Computed values

Task: estimate the DFT (r2SCAN) result for wurtzite GaN alloyed with La at 16.7% of the cation sites ((0001) layer biaxially strained by +1%, one Ga₄₀La₈N₄₈ quasirandom cell, no configurational averaging) (remark: not checked against measurements).
Answer: longitudinal sound velocity v_33^D 6.80 km/s

Task: estimate the DFT-LDA result for wurtzite-type AlN with zinc substituted on 8.33% and germanium on 8.33% of the cation sites (fully relaxed, single Al₄₀Zn₄Ge₄N₄₈ SQS).
Answer: longitudinal sound velocity v_33^D 10.11 km/s

Q: What does DFT (PBEsol) give for wurtzite-type AlN with zinc substituted on 8.33% and titanium on 8.33% of the cation sites ((0001) layer biaxially strained by +2%, one Al₄₀Zn₄Ti₄N₄₈ quasirandom cell, no configurational averaging) (remark: not checked against measurements)?
A: The longitudinal sound velocity v_33^D is 9.20 km/s.

Task: estimate the DFT (PBEsol) result for wurtzite Al0.67Sc0.33N with Zn on 4.17% of the cation sites and O on 4.17% of the anion sites (stress-free, one quasi-random Al30Sc16Zn2N46O2 cell).
Answer: longitudinal sound velocity v_33^D 8.22 km/s

Task: estimate the DFT (PBEsol) result for wurtzite GaN alloyed with Sc at 16.7% of the cation sites ((0001) layer biaxially strained by 0%, one Ga₄₀Sc₈N₄₈ quasirandom cell, no configurational averaging) (remark: not checked against measurements).
Answer: longitudinal sound velocity v_33^D 7.40 km/s

Q: What does r2SCAN+rVV10 give for wurtzite GaN with Sc on 50% of the cation sites ((0001) film at 0% biaxial strain, one quasi-random Ga24Sc24N48 cell) (remark: not checked against measurements)?
A: The longitudinal sound velocity v_33^D is 6.60 km/s.

Q: What does DFT-LDA give for wurtzite-type AlN with zinc substituted on 16.7% and zirconium on 16.7% of the cation sites ((0001) layer biaxially strained by -1%, one Al₃₂Zn₈Zr₈N₄₈ quasirandom cell, no configurational averaging) (remark: not checked against measurements)?
A: The longitudinal sound velocity v_33^D is 8.44 km/s.

Task: estimate the DFT-LDA result for wurtzite AlN with 16.7% La on the cation sublattice, the La atoms occupying only every other basal plane (Al₄₀La₈N₄₈ cell at its equilibrium lattice parameters).
Answer: longitudinal sound velocity v_33^D 8.73 km/s

Task: estimate the DFT (PBEsol) result for wurtzite AlN with Be on 4.17% of the cation sites and O on 4.17% of the anion sites (stress-free, one quasi-random Al46Be2N46O2 cell).
Answer: longitudinal sound velocity v_33^D 10.83 km/s

Q: What does DFT-LDA give for P6_3mc ZnO (-2% biaxial strain in the (0001) plane of the film) (remark: not checked against measurements)?
A: The longitudinal sound velocity v_33^D is 6.99 km/s.

Task: estimate the DFT-LDA result for wurtzite Al₀.₆₇Sc₀.₃₃N alloyed with Lu at 4.17% of the cation sites (fully relaxed, single Al₃₀Sc₁₆Lu₂N₄₈ SQS).
Answer: longitudinal sound velocity v_33^D 7.93 km/s

Task: estimate the DFT (PBEsol) result for wurtzite-type AlN with calcium substituted on 25% and silicon on 25% of the cation sites (fully relaxed, single Al₂₄Ca₁₂Si₁₂N₄₈ SQS).
Answer: longitudinal sound velocity v_33^D 9.11 km/s

Q: What does DFT-LDA give for wurtzite-type GaN with magnesium substituted on 25% and silicon on 25% of the cation sites (fully relaxed, single Ga₂₄Mg₁₂Si₁₂N₄₈ SQS) (remark: not checked against measurements)?
A: The longitudinal sound velocity v_33^D is 8.71 km/s.

Q: What does DFT (PBEsol) give for wurtzite GaN alloyed with B at 8.33% of the cation sites ((0001) layer biaxially strained by -2%, one Ga₄₄B₄N₄₈ quasirandom cell, no configurational averaging) (remark: not checked against measurements)?
A: The longitudinal sound velocity v_33^D is 8.35 km/s.

Q: What does DFT (r2SCAN) give for wurtzite-type AlN with lithium substituted on 2.08% and hafnium on 4.17% of the cation sites (fully relaxed, single Al₄₅Hf₂LiN₄₈ SQS)?
A: The longitudinal sound velocity v_33^D is 10.06 km/s.

Task: estimate the r2SCAN+rVV10 result for wurtzite-type AlN with calcium substituted on 16.7% and zirconium on 16.7% of the cation sites ((0001) layer biaxially strained by +2%, one Al₃₂Ca₈Zr₈N₄₈ quasirandom cell, no configurational averaging) (remark: not checked against measurements).
Answer: longitudinal sound velocity v_33^D 7.95 km/s

Task: estimate the DFT (PBEsol) result for wurtzite GaN alloyed with Sc at 41.7% of the cation sites ((0001) layer biaxially strained by +3%, one Ga₂₈Sc₂₀N₄₈ quasirandom cell, no configurational averaging) (remark: not checked against measurements).
Answer: longitudinal sound velocity v_33^D 6.39 km/s

Task: estimate the DFT-LDA result for wurtzite-type AlN with zinc substituted on 8.33% and hafnium on 8.33% of the cation sites ((0001) layer biaxially strained by +1%, one Al₄₀Zn₄Hf₄N₄₈ quasirandom cell, no configurational averaging) (remark: not checked against measurements).
Answer: longitudinal sound velocity v_33^D 8.63 km/s

Task: estimate the DFT-LDA result for wurtzite Zn₀.₆₇Mg₀.₃₃O with 4.17% Na on the cation sublattice compensated by V_O on 2.08% of O sites (fully relaxed, single Zn₃₀Mg₁₆Na₂O₄₇ SQS) (remark: not checked against measurements).
Answer: longitudinal sound velocity v_33^D 6.63 km/s

Task: estimate the DFT-LDA result for wurtzite-type GaN with zinc substituted on 12.5% and silicon on 12.5% of the cation sites (fully relaxed, single Ga₃₆Zn₆Si₆N₄₈ SQS) (remark: not checked against measurements).
Answer: longitudinal sound velocity v_33^D 8.24 km/s

Q: What does DFT (PBEsol) give for wurtzite GaN alloyed with Y at 41.7% of the cation sites (fully relaxed, single Ga₂₈Y₂₀N₄₈ SQS) (remark: not checked against measurements)?
A: The longitudinal sound velocity v_33^D is 6.07 km/s.

Task: estimate the hybrid DFT (HSE06) result for wurtzite-type AlN with strontium substituted on 25% and zirconium on 25% of the cation sites (fully relaxed, single Al₂₄Sr₁₂Zr₁₂N₄₈ SQS).
Answer: longitudinal sound velocity v_33^D 6.15 km/s

Task: estimate the DFT (r2SCAN) result for wurtzite Al₀.₆₇Sc₀.₃₃N alloyed with La at 8.33% of the cation sites ((0001) layer biaxially strained by -2%, one Al₂₈Sc₁₆La₄N₄₈ quasirandom cell, no configurational averaging) (remark: not checked against measurements).
Answer: longitudinal sound velocity v_33^D 8.36 km/s

Task: estimate the r2SCAN+rVV10 result for wurtzite Ga₀.₇₅Sc₀.₂₅N alloyed with Y at 16.7% of the cation sites (fully relaxed, single Ga₂₈Sc₁₂Y₈N₄₈ SQS) (remark: not checked against measurements).
Answer: longitudinal sound velocity v_33^D 6.61 km/s